PET-OMat-S (machine-learned potential) run on L12 MnPt₃ (space group Pm3̄m, no. 221), gallium at the platinum position, 1 of 24 replaced finished: energy of substitution = -0.9 eV
r2SCAN+rVV10 run on Cu₂InS₂Se (space group Cc, no. 9), antimony at the selenium position, 1 of 6 replaced (remark: doubtful: it includes the strain energy of another functional's geometry) finished: energy of substitution = 1.2 eV
r2SCAN+SOC run on Co₂CuTa (space group P4/mmm, no. 123), zirconium at the tantalum position, 1 of 8 replaced finished: energy of substitution = -0.2 eV
DFT (LDA) run on GeSc₂Se₄ (space group R3m, no. 160), arsenic at the selenium position (site 1 of 4), 1 of 16 replaced (remark: doubtful: it includes the strain energy of another functional's geometry) finished: energy of substitution = 1.0 eV
MACE-MPA-0 (machine-learned potential) run on L12 Pt3In (space group Pm-3m), Ge substituting for In, 1 in 8 finished: energy of substitution = 0.4 eV
DFT-r2SCAN run on Mo₃Nb (space group P4/mmm, no. 123), tin at the niobium position, 1 of 8 replaced finished: energy of substitution = 1.5 eV
DFT-r2SCAN run on Ga7AlP7As (space group Cm), Sb substituting for P (site 1 of 7), 1 in 14 finished: energy of substitution = 1.2 eV
rMS-RPBEl run on rocksalt indium arsenide (space group Fm3̄m, no. 225), platinum at the indium position, 1 of 16 replaced (remark: doubtful: it includes the strain energy of another functional's geometry) finished: energy of substitution = -0.9 eV
DFT-PBEsol run on Co₁₂P₇Zr₂ (space group P6̄, no. 174), scandium at the zirconium position (18-fold site), 1 of 4 replaced finished: energy of substitution = -0.2 eV
DFT-PBEsol run on L12 Ir₃Ti (space group Pm3̄m, no. 221), rhodium at the titanium position, 1 of 8 replaced finished: energy of substitution = 3.2 eV
BLYP run on Ag₂Ba₃ (space group R3̄, no. 148), calcium at the barium position (14-fold site), 1 of 18 replaced (remark: doubtful: it includes the strain energy of another functional's geometry) finished: energy of substitution = -0.1 eV
DFT-PBEsol run on Al₂IrLa (space group R3m, no. 160), indium at the aluminum position (site 2 of 2), 1 of 16 replaced finished: energy of substitution = 0.4 eV